Calculated properties

| formula | symmetry | case | theory | remark | result |
|---|---|---|---|---|---|
| Cd5SSe3Te(11-20) | R3m, #160 | 8.6 Å thick | HSE12s | - | calculated band gap 2.19 eV |
| InAl2BN4 | P-42m | Sc substituting for In, 1 in 8 | optPBE-vdW | doubtful: it includes the strain energy of another functional's geometry | substitution energy E_sub -3.29 eV |
| Ca4Mg5Sc | P4/mmm | - | MACE-MPA-0 (machine-learned potential) | - | bulk modulus 28 GPa |
| TiZrHf2S8 | Pm, #6 | two-dimensional crystal, 1-layer-thick film | rev-vdW-DF2 | - | formation energy per atom -1.57 eV per atom |
| BiTiSe2 | P-6m2, #187 | neutral V_Bi, 36-site supercell | GAM | - | near-Fermi-level density of states (DOS, window half-width ≈ 0.4 eV) 0.434 states/eV per atom; spin polarisation near the Fermi level 33.93 %; maximum site-projected spin moment 0.705 μB |
| SnLi2GeS4 | Cm, #8 | - | DD-RSH-CAM | - | calculated maximum gap around the Fermi energy 2.979 eV; calculated ε(lowest unoccupied) − ε(highest occupied) 2.979 eV |
| CoSc5(100) | C2/m, #12 | 10.1 Å thick | r2SCAN+rVV10 | - | near-Fermi-level density of states (DOS, window half-width ≈ 0.2 eV) 1.281 states/eV per atom |
| AlB2-type TiB2 | P6/mmm | Cl substituting for B, 1 in 16 | TPSS | - | near-Fermi-level density of states (DOS, window half-width ≈ 0.4 eV) 0.355 states/eV per atom |
| CdPb2SeTe2 | C2/m, #12 | - | TPSS | - | me* 0.22 m₀ |
| GeBiTe3 | P-1 | - | rVV10 | - | near-Fermi-level density of states (DOS, window half-width ≈ 0.4 eV) 0.577 states/eV per atom |
| B8C4SeS3 | C2, #5 | - | MACE-MPA-0 (machine-learned potential) | - | polycrystalline shear wave velocity 6.034 km s⁻¹; ΘD (elastic) 941.0 K |
| Lu3Y2LaN6 | C2/m, #12 | - | PET-MAD-S 1.6 (machine-learned potential) | doubtful: the cell and its end members may not have kept one structure | ΔE_mix vs. C2/m LaY5N6 and C2/m LaLu5N6 7.709 meV/atom |